Formula; Symmetry; System; Functional; Result
ZrCo₂P₂; P3̄m1; +1% uniaxial strain along [11-20]; r2SCAN; lowest Γ-point phonon frequency excluding acoustic modes (imaginary reported as negative) 167.9 cm-1
CuAl3; P21/m; on the lattice of AgAl3; r2SCAN; mean density of states in a window of roughly ±0.2 eV centred on EF 0.338 states/eV per atom
cadmium cyanamide; R3̄m; -; RPA@r2SCAN; ΔEf 0.11 eV/atom
Mo₅WH₆; P6̄2m; -; PBEsol; bulk modulus B 285 GPa